With DFT-PBEsol, we obtain for a silicon-on-antimony substitution (Si$_{Sb}$) in NaCl-type tin antimonide (substitution level 1/16) a substitution energy E$_{sub}$ of 0.87 eV.
With DFT-PBE, we obtain for a selenium-on-phosphorus substitution (Se$_{P}$) in indium phosphide (InP) [Imm2, orthorhombic] (-1.2% biaxial strain in the (110) plane, 1/16 doping) (remark: doubtful) a substitution energy E$_{sub}$ of 0.28 eV.
With DFT-PBE, we obtain for Se substituting for I in rock-salt RbI [Fm-3m] (1 in 16) a substitution energy E$_{sub}$ of 2.57 eV.
Calculations on P substituting for C in Si2CGe [P63mc] (1 in 8) with DFT-PBE yield a substitution energy E$_{sub}$ of -0.77 eV.
With DFT-PBEsol, we obtain for Cs substituting for Rb in RbMo3Te3 [P63/m] (1 in 4) a substitution energy E$_{sub}$ of -0.12 eV.
With revPBE+D3, we obtain for a fluorine-on-oxygen substitution (F$_{O}$) in Zn$_{4}$SO$_{3}$ [P$\bar{4}$3m, cubic] (substitution level 1/12) (remark: doubtful: it includes the strain energy of another functional's geometry) a substitution energy E$_{sub}$ of -0.19 eV.
Calculations on a tin-on-yttrium substitution (Sn$_{Y}$) in yttrium fluoride (YF$_{3}$) [Pm$\bar{3}$m, cubic] (substitution level 1/8) with PET-OMat-S (machine-learned potential) yield a substitution energy E$_{sub}$ of 7.77 eV.
With MACE-MPA-0 (machine-learned potential), we obtain for Ba substituting for K (16-fold site) in K3LiGe4 [Pnma] (1 in 12) a substitution energy E$_{sub}$ of -0.57 eV.
Calculations on a hafnium-on-lithium substitution (Hf$_{Li}$) in Ga$_{3}$Li [Pm$\bar{3}$m, cubic] (substitution level 1/8) with DFT (LDA) (remark: doubtful: it includes the strain energy of another functional's geometry) yield a substitution energy E$_{sub}$ of -0.72 eV.
With MACE-MPA-0 (machine-learned potential), we obtain for a silver-on-magnesium substitution (Ag$_{Mg}$) (site 2 of 3) in Al$_{2}$Mg$_{3}$O$_{6}$ [R3m, rhombohedral] (substitution level 1/12) a substitution energy E$_{sub}$ of 4.33 eV.
Calculations on a potassium-on-barium substitution (K$_{Ba}$) in double perovskite NbScBa$_{2}$O$_{6}$ (substitution level 1/6) with DFT (LDA) yield a substitution energy E$_{sub}$ of 4.39 eV.
With SevenNet-0 (machine-learned potential), we obtain for O substituting for N in Ge3N4 [I-43d] (1 in 16) a substitution energy E$_{sub}$ of -1.65 eV.
Calculations on Cd substituting for Ga (site 1 of 5) in Ga5P2As3 [Cm] (1 in 15) with PET-OMat-S (machine-learned potential) yield a substitution energy E$_{sub}$ of 0.81 eV.
With r2SCAN+D3(BJ)-ATM+SOC, we obtain for an indium-on-cadmium substitution (In$_{Cd}$) (site 2 of 2) in ZnCdMg$_{2}$O$_{4}$ [Cm, monoclinic] (substitution level 1/4) (remark: doubtful: it includes the strain energy of another functional's geometry) a substitution energy E$_{sub}$ of 0.47 eV.
Calculations on Cd substituting for Tl in TlIn [R-3m] (1 in 16) with DFT-PBE (remark: doubtful) yield a substitution energy E$_{sub}$ of -0.05 eV.
Calculations on a bromine-on-oxygen substitution (Br$_{O}$) (next to 2 Ta) in NbTaO$_{5}$ [Pm, monoclinic] (substitution level 1/20) with DFT (LDA) yield a substitution energy E$_{sub}$ of 4.10 eV.
Calculations on a phosphorus-on-sulfur substitution (P$_{S}$) (site 1 of 7) in Mo$_{2}$W$_{2}$S$_{7}$Te [P3m1, trigonal] (substitution level 1/21) with r2SCAN+rVV10 yield a substitution energy E$_{sub}$ of 1.78 eV.
With DFT (LDA), we obtain for a silicon-on-gallium substitution (Si$_{Ga}$) (site 2 of 3) in Ga$_{3}$In$_{2}$PAs$_{4}$ [Cm, monoclinic] (substitution level 1/9) (remark: doubtful: it includes the strain energy of another functional's geometry) a substitution energy E$_{sub}$ of 1.13 eV.
With MACE-MPA-0+D3(BJ) (machine-learned potential), we obtain for a cadmium-on-indium substitution (Cd$_{In}$) in AlInO$_{3}$ [R32, rhombohedral] (substitution level 1/8) a substitution energy E$_{sub}$ of 1.90 eV.
With DFT-PBE, we obtain for a germanium-on-aluminum substitution (Ge$_{Al}$) in A15 AlMo$_{3}$ (substitution level 1/8) a substitution energy E$_{sub}$ of 0.23 eV.
With SevenNet-0 (machine-learned potential), we obtain for Si substituting for Al in TiAl [P-6m2] (1 in 18) a substitution energy E$_{sub}$ of -0.50 eV.
With rSCAN, we obtain for a substitutional silicon impurity (Si$_{C}$) in cubic diamond (carbon) (substitution level 1/32) (remark: doubtful: it includes the strain energy of another functional's geometry) a substitution energy E$_{sub}$ of 3.95 eV.
Calculations on a tantalum-on-titanium substitution (Ta$_{Ti}$) (site 1 of 2) in Co$_{4}$Ti$_{4}$SbAs$_{3}$ [P$\bar{4}$3m, cubic] (substitution level 1/8) with DFT-r2SCAN yield a substitution energy E$_{sub}$ of 1.67 eV.
Calculations on an indium-on-silicon substitution (In$_{Si}$) (site 1 of 2) in 6R-calcium disilicide [R$\bar{3}$m, rhombohedral] (substitution level 1/16) with DFT-r2SCAN yield a substitution energy E$_{sub}$ of 0.52 eV.
Calculations on a silver-on-magnesium substitution (Ag$_{Mg}$) (site 1 of 4) in Mg$_{7}$Li [P$\bar{6}$m2, hexagonal] (substitution level 1/28) with DFT-PBEsol (remark: doubtful) yield a substitution energy E$_{sub}$ of -0.30 eV.
Calculations on a silicon-on-arsenic substitution (Si$_{As}$) (next to 4 Ga) in AlGa$_{5}$P$_{3}$As$_{3}$ [P1, triclinic] (substitution level 1/9) with DFT-PBEsol yield a substitution energy E$_{sub}$ of 1.43 eV.
Calculations on an indium-on-silicon substitution (In$_{Si}$) in Ti$_{2}$SiGe [Pmmm, orthorhombic] (substitution level 1/8) with DFT (LDA) (remark: doubtful: it includes the strain energy of another functional's geometry) yield a substitution energy E$_{sub}$ of 1.05 eV.
With r2SCAN+rVV10, we obtain for a nitrogen-on-selenium substitution (N$_{Se}$) (4-fold site) in zirconium diselenide (ZrSe$_{2}$) [P2$_{1}$/c, monoclinic] (substitution level 1/16) (remark: doubtful: it includes the strain energy of another functional's geometry) a substitution energy E$_{sub}$ of 1.55 eV.
Calculations on Al substituting for Ge (site 2 of 2) in Ge3SiO8 [C2] (1 in 6) with DFT-PBE (remark: doubtful: it includes the strain energy of another functional's geometry) yield a substitution energy E$_{sub}$ of -1.47 eV.
With PET-OMat-S (machine-learned potential), we obtain for a selenium-on-chlorine substitution (Se$_{Cl}$) in K$_{2}$O$_{6}$BrCl [R3m, rhombohedral] (substitution level 1/4) (remark: doubtful: it relaxed to a cell whose proportions differ from the given one's by over 8%) a substitution energy E$_{sub}$ of -1.47 eV.
With DFT-PBEsol, we obtain for a tin-on-arsenic substitution (Sn$_{As}$) in Sb$_{3}$AsSe$_{3}$ [R3m, rhombohedral] (substitution level 1/4) a substitution energy E$_{sub}$ of -0.02 eV.
Calculations on a mercury-on-indium substitution (Hg$_{In}$) (site 2 of 2) in AlGa$_{2}$In$_{2}$Sb$_{5}$ [Cm, monoclinic] (substitution level 1/6) with DFT (LDA) (remark: doubtful: it includes the strain energy of another functional's geometry) yield a substitution energy E$_{sub}$ of 0.72 eV.